When the (110) surface of CsCl-type CoSi in Pm-3m (7.8 Å film) is calculated with DFT (PBEsol), the workfunction is 4.92 eV. Experimentally, CoSi (P213) has a work function of 4.87 eV (polycrystal).
We ran DFT (PBE) on the Nb2CN (1 0 0) surface in Imm2, no. 44 (t_film = 7.5 Å) and found that its workfunction is 3.97 eV.
We ran optB88-vdW on a (110) film of Hf2Au (about 9 Å thick, with Zn for the outermost Au) and found that its workfunction is 3.55 eV.
We ran rev-vdW-DF2 on a nanosheet of PdTaNbSe6 in Cm, no. 8 (2L) and found that its workfunction is 5.41 eV.
When a sheet of Hf2VS3Te3 in Cm (1 layer) is calculated with rev-vdW-DF2 (remark: doubtful), the workfunction is 5.22 eV.
When the (11-20) surface of LiNiSSe in P3m1 (6.9 Å film) is calculated with DFT (PBE), the workfunction is 4.95 eV.
When the NiAl3 (11-20) surface in R-3m, no. 166 (t_film = 8.6 Å) is calculated with r2SCAN+rVV10, the workfunction is 4.29 eV.
When the hcp Cd (0001) surface in P6_3/mmc, no. 194 (t_film = 7.9 Å) is calculated with DFT (PBEsol), the workfunction is 4.12 eV. When Cd (hexagonal close packed, P63/mmc) is measured, the work function is 4.22 eV.
We ran DFT (PBE) on the Na2Li4InSb (10-10) surface in R-3m, no. 166 (t_film = 6.9 Å) and found that its workfunction is 2.67 eV.
When a nanosheet of PtNiSe2 in R3m, no. 160 (layer count 1) is calculated with PBE+D3(BJ) (remark: doubtful), the workfunction is 5.03 eV.
When a (110) film of LaSe (about 8 Å thick, with Y for the outermost La) is calculated with r2SCAN+SOC, the workfunction is 2.87 eV.
When the Heusler LiPd2Ga (1 1 0) surface in Fm-3m, no. 225 (t_film = 10.5 Å) is calculated with r2SCAN meta-GGA, the workfunction is 4.22 eV.
We ran optB88-vdW on a (110) thin film of HfCo (thickness t ≈ 9 Å) and found that its workfunction is 4.17 eV.
When the beta-Co (1 1 1) surface (t_film = 14.0 Å) is calculated with DFT (PBEsol), the workfunction is 5.20 eV. In the lab, Co (fcc, Fm-3m) shows a work function of 5 eV.
When a (111) thin film of CuNi3 (thickness ≈ 8 Å, Pt substituted for the outermost Cu) is calculated with DFT (PBEsol), the workfunction is 5.43 eV.
We ran DFT (PBEsol) on the (100) surface of LaCuAl3 in I4mm (10.6 Å film) and found that its workfunction is 3.96 eV.
When a (100) film of RhGe (about 9 Å thick) is calculated with DFT (PBEsol), the workfunction is 4.73 eV.
We ran PBE+rVV10L on the RuNiGe2 (1 0 0) surface in P2_1, no. 4 (t_film = 9.5 Å) and found that its workfunction is 4.47 eV.
We ran revPBE on a (10-10) thin film of PtSb (thickness t ≈ 11 Å) and found that its workfunction is 4.28 eV.
When the FeMoSi2 (0 0 1) surface in P2_1, no. 4 (t_film = 4.7 Å) is calculated with DFT (PBEsol), the workfunction is 4.00 eV.
When the (100) surface of gamma-TiCu in P4/nmm (7.8 Å film) is calculated with DFT (PBE), the workfunction is 3.55 eV.
When a (101) thin film of MoCo (roughly 8 Å in thickness, a {111} face of the cubic parent, outermost cobalt substituted with nickel) is calculated with DFT (PBEsol), the workfunction is 4.96 eV.
We ran PW91 on a tin dopant on an antimony site (next to 1 S) in a sheet of Sb4S3Te3 (substituted fraction x = 1/8) (remark: doubtful) and found that its workfunction is 5.61 eV.
When the TaGeC2 (10-10) surface in P6_3mc, no. 186 (t_film = 8.4 Å) is calculated with r2SCAN+rVV10, the workfunction is 4.38 eV.
When the (010) surface of Ga2AlNAs2 in Imm2 (5.7 Å film) is calculated with optB88-vdW, the workfunction is 4.57 eV.
When the orthorhombic CrAs (1 0 0) surface (t_film = 8.4 Å) is calculated with DFT (PBEsol) (remark: doubtful: the cells may differ in a second way, such as a distortion that only some of them made, so their differences needn't come from the stated change), the workfunction is 5.15 eV.
When a bismuth dopant on a tellurium site in a sheet of HfSTe (14.3% Bi doping) is calculated with RPBE (remark: doubtful), the workfunction is 4.68 eV.
When the (101) surface of Nb4CoSi in P4/mcc (7.7 Å film) is calculated with DFT (PBEsol), the workfunction is 4.17 eV.
We ran DFT-LDA on the (0001) surface of MnCu2 in P-3m1 (12.5 Å film) (remark: doubtful) and found that its workfunction is 5.43 eV.
We ran optB86b-vdW on the ε-FeSi (0 0 1) surface (t_film = 4.4 Å) (remark: doubtful) and found that its workfunction is 4.83 eV.
We ran revPBE on the C40 NbSi2 (0001) surface in P6_422, no. 181 (t_film = 17.5 Å) and found that its workfunction is 3.89 eV. Experiment gives NbSi2 (P6222) a work function of 4.34 eV.
When the (010) surface of AuCdSn8 in C222 (5.9 Å film) is calculated with DFT (PBEsol), the workfunction is 3.87 eV.